First-principles data

At the PET-MAD-S 1.6 (machine-learned potential) level, Ti3AlSi2 [P63/mmc, no. 194] shows a Voigt–Reuss–Hill shear modulus of 38.70 GPa, a polycrystalline Young's modulus (Hill) of 103.9 GPa, an elastic tensor component C11 of 127.2 GPa, an elastic tensor component C12 of 100.7 GPa, an elastic tensor component C13 of 95.07 GPa and an elastic tensor component C33 of 160.0 GPa.
Measurements on LiI (Fm-3m) find a shear modulus of 10.89 GPa (rock salt, single crystal, 295 K, Hill average of single-crystal constants, ultrasonic pulse), a Young's modulus of 27.45 GPa (NaCl structure, polycrystal, 298 K, Voigt-Reuss-Hill average of single-crystal constants, from single-crystal elastic constants), a Poisson's ratio of 0.262 (NaCl structure, polycrystal, 298 K, Voigt-Reuss-Hill average of single-crystal constants, from single-crystal elastic constants), a longitudinal speed of sound of 2.85 km/s (298 K) and a transverse speed of sound of 1.609 km/s (NaCl structure, polycrystal, derived from elastic constants and density, VRH average). According to DFT-PBE, LiI [Fm-3m, no. 225] has a Voigt–Reuss–Hill shear modulus of 13.33 GPa, a polycrystalline Young's modulus (Hill) of 32.52 GPa, a Voigt-Reuss-Hill Poisson ratio ν_VRH of 0.220, a polycrystalline longitudinal sound velocity of 3.039 km/s and a polycrystalline transverse sound velocity of 1.821 km/s.
At the PET-OMAD-S (machine-learned potential) level, Sc4InN5 [R-3m, no. 166] shows a Voigt–Reuss–Hill shear modulus of 129.5 GPa, a polycrystalline Young's modulus (Hill) of 318.7 GPa, an elastic tensor component C11 of 396.0 GPa, an elastic tensor component C12 of 105.9 GPa, an elastic tensor component C13 of 97.78 GPa and an elastic tensor component C33 of 378.8 GPa.
When BaTiO3 (Pm-3m) is measured, the Young's modulus is 120 GPa (cubic, ceramic, above Tc), the C11 is 214 GPa (cubic), the C12 is 140 GPa (cubic) and the C44 is 108 GPa (cubic, single crystal, paraelectric phase). When BaTiO3 (P4mm) is measured, the Poisson's ratio is 0.31 (ceramic, density 5.5 g/cm3). When BaTiO3 (tetragonal, P4mm) is measured, the shear modulus is 67 GPa (polycrystal, 293 K, isotropic average from single-crystal data). According to MACE-MPA-0 (machine-learned potential), cubic perovskite BaTiO3 has a Voigt–Reuss–Hill shear modulus of 104.8 GPa, a polycrystalline Young's modulus (Hill) of 261.5 GPa, an elastic tensor component C11 of 285.3 GPa, an elastic tensor component C12 of 115.9 GPa, an elastic tensor component C44 of 120.9 GPa and a Voigt-Reuss-Hill Poisson ratio ν_VRH of 0.247.
At the DFT (LDA) level, TlAlSe2 [I4/mcm, no. 140] shows a Voigt–Reuss–Hill shear modulus of 19.40 GPa, a polycrystalline Young's modulus (Hill) of 49.96 GPa, an elastic tensor component C11 of 58.65 GPa, an elastic tensor component C12 of 23.95 GPa and an elastic tensor component C13 of 23.16 GPa.
At the PET-OMat-S (machine-learned potential) level, Cs4HgNi3F12 [R-3m] shows a Voigt–Reuss–Hill shear modulus of 16.23 GPa, a polycrystalline Young's modulus (Hill) of 43.26 GPa, an elastic tensor component C11 of 63.54 GPa, an elastic tensor component C12 of 29.88 GPa, an elastic tensor component C13 of 30.00 GPa and an elastic tensor component C33 of 83.61 GPa.
According to SevenNet-l3i5 (machine-learned potential), Ga5AlN6 [Cm] has a Voigt–Reuss–Hill shear modulus of 93.24 GPa and a polycrystalline Young's modulus (Hill) of 237.8 GPa.
At the r²SCAN+D3(BJ) level, Cd2ZnSTe2 [P3m1, no. 156] shows a Voigt–Reuss–Hill shear modulus of 14.00 GPa, a polycrystalline Young's modulus (Hill) of 38.29 GPa, an elastic tensor component C11 of 63.38 GPa, an elastic tensor component C12 of 38.05 GPa and an elastic tensor component C13 of 35.10 GPa.